DFT results

r2SCAN on HSE06 geometries gives a pair made of a Lu atom occupying a Hf lattice site and an Al atom occupying a Hf lattice site in m-hafnium oxide (charge -1, spin 1/2, about C1 symmetry, nucleus: Hf with 7 O at 2.07 to 2.21 Å, 3.17 Å from the atom with the most spin) (remark: this charge is never the stable one; the isotropic part lacks core polarization) an isotropic ¹⁷⁷Hf hyperfine coupling a of -8.83 MHz and an axial ¹⁷⁷Hf hyperfine coupling b (A∥ = a + 2b) of -0.39 MHz.